With DD-RSH-CAM, we obtain for Zr on the Zn site (ZrZn) in S3SeZn4 in P-43m (alloy with ordered site occupancies) (remark: less sure for a partly filled d or f shell) a (+1/+2) level relative to the valence band maximum of 1.93 eV, a (+1/+2) level's depth below the conduction band minimum of 1.77 eV, a (0/+1) level relative to the valence band maximum of 2.98 eV and a donor ionization energy (0/+1) of 0.72 eV.